{"formula": "reaction Ti(CH3CH(CH3)O)(NH)* → Ti(CH3CH(CH3)O)* + NH* on N/Ti-terminated TiN(100)", "xc": "rev-vdW-DF2", "dTS(Ti-N), breaking bond [Å]": 4.20, "rigid-slab imaginary frequency at the first-order saddle point, given as a positive number [cm-1]": 56, "net Bader charge on the adsorbate in the activated complex [e]": -0.30, "change in forward activation energy on including zero-point energy [eV]": -0.02}